DFT-r2SCAN gives a neutral Mo vacancy in beta-MoSi₂ (space group P6₂22, hexagonal) (27-atom cell, Mo-rich) a formation energy of 3.3 eV.
optB86b-vdW gives a neutral In vacancy in InAlPAs (space group P3m1, trigonal) (36-atom cell, from the pure elements) (remark: doubtful: it includes the strain energy of another functional's geometry) a formation energy of 2.5 eV.
LAK gives a neutral N interstitial in C15 CaAl2 (space group Fd-3m) (24-atom cell, Ca-rich) (remark: doubtful: it includes the strain energy of another functional's geometry) a formation energy of -0.7 eV.
DFT-PBE gives a neutral O vacancy (next to 1 Ga) in indium gallium zinc oxide InGaZnO₄ (space group R3m, rhombohedral) (under +0.8% of biaxial strain in the (0001) plane (on the ordered crystal's own axes), 28-atom cell, from the pure elements) a formation energy of 4.1 eV.
PET-OMat-S (machine-learned potential) gives a neutral Sn vacancy (site 1 of 2) in lithium aluminum tin oxide LiAlSn₂O₆ (space group R3, rhombohedral) (40-atom cell, from the pure elements) a formation energy of 8.9 eV.
DFT (LDA) predicts that the neutral O interstitial in rhenium carbide Re₂C (space group P6₃/mmc, hexagonal) (24-atom cell, C-rich) (remark: doubtful: it includes the strain energy of another functional's geometry) has a formation energy of 1.7 eV.
PBE+D3(BJ) predicts that a neutral Ti vacancy (site 2 of 2) in Ti₂N₂ClBr (space group R3m, rhombohedral) (24-atom cell, from the pure elements) has a formation energy of 10.4 eV.
DFT (LDA) predicts that neutral Ge on the Bi site (site 1 of 2) in GeBi₄Te₇ (space group P3̄m1, trigonal) (36-atom cell, from the pure elements) (remark: doubtful: it includes the strain energy of another functional's geometry) has a formation energy of 0.9 eV.
PET-OMAD-S (machine-learned potential) predicts that a neutral Ge vacancy in MgGeNSb (space group P3m1) (36-atom cell, from the pure elements) has a formation energy of 2.0 eV.
DFT-PBEsol gives a neutral Si-on-C antisite (site 1 of 2) in 4H-SiC (space group P63mc) (32-atom cell, C-rich) a formation energy of 5.2 eV.
DFT-r2SCAN gives a neutral Si vacancy (next to 3 N and 1 O) in BaSi₆N₈O (space group Imm2, orthorhombic) (32-atom cell, from the pure elements) a formation energy of 12.0 eV.
DFT-PBE gives a neutral Ti vacancy in titanium molybdenum carbide TiMoC₂ (space group R3̄m, rhombohedral) (28-atom cell, from the pure elements) a formation energy of 5.3 eV.
vdW-DF-cx gives neutral Mg on the Cd site in magnesium cadmium sulfide MgCdS₂ (space group R3̄m, rhombohedral) (28-atom cell, from the pure elements) a formation energy of -2.0 eV.
DFT-PBEsol gives neutral Ge on the Si site in WGeSi (space group Cmcm, orthorhombic) (36-atom cell, from the pure elements) a formation energy of 0.6 eV.
PET-MAD-S 1.6 (machine-learned potential) gives a neutral N vacancy (next to 2 Hf, 2 Ti and 2 Zr) in hafnium zirconium titanium nitride Hf₂ZrTi₂N₅ (space group C2/m, monoclinic) (30-atom cell, from the pure elements) a formation energy of 3.1 eV.
MACE-MPA-0 (machine-learned potential) predicts that a neutral As vacancy (site 2 of 4) in GaAl2BAs4 (space group Pm) (32-atom cell, from the pure elements) has a formation energy of 2.7 eV.